Computed values

LaAlO3 in I-4, #82 by DFT-r2SCAN -> mass density 5.01 g/cm^3, atomisation energy per atom 6.59 eV atom⁻¹; vs observed: LaAlO3 (rhombohedral perovskite, R-3c): density 6.51 g/cm³
FeSb3O6 in R3c, #161 by r²SCAN+U+rVV10 -> mass density 4.63 g/cm^3, decomposition energy (negative if stable) 114 meV per atom
ScAl3N4 in Cm, #8 by DFT-r2SCAN -> mass density 3.33 g/cm^3, decomposition energy (negative if stable) 157 meV per atom, atomisation energy per atom 5.86 eV atom⁻¹
AuSiTe in Pbcn, no spin by r²SCAN+rVV10 -> mass density 7.86 g/cm^3, atomisation energy per atom 3.83 eV atom⁻¹
HfSn2O6 in P2_1/c, #14 by r²SCAN+rVV10 -> mass density 7.94 g/cm^3, decomposition energy (negative if stable) 27 meV per atom, atomisation energy per atom 5.98 eV atom⁻¹
CaOs2O6 in Pnma, #62 by DFT-r2SCAN -> mass density 8.06 g/cm^3, decomposition energy (negative if stable) -33 meV per atom, atomisation energy per atom 5.63 eV atom⁻¹
Nb2Mn3Sn in P6_3/mmc, #194 by DFT-PBEsol -> mass density 8.95 g/cm^3, decomposition energy (negative if stable) 113 meV per atom, density of states at the Fermi level 1.01 per eV per atom
Rh7IrAl8 in R3m, #160 by DFT-r2SCAN -> mass density 8.58 g/cm^3, decomposition energy (negative if stable) 263 meV per atom, atomisation energy per atom 5.51 eV atom⁻¹, density of states at the Fermi level 0.46 per eV per atom